First-principles data

GaN [P63mc], B4 structure, equitriaxial tension by r²SCAN -> separation of the gallium–nitrogen neighbours most extended by the load under a mean linear strain of 10% 2.161 angstrom, separation of the gallium–nitrogen neighbours most extended by the load under a mean linear strain of 12% 2.204 angstrom, separation of the gallium–nitrogen neighbours most extended by the load under a mean linear strain of 12.5% 2.270 angstrom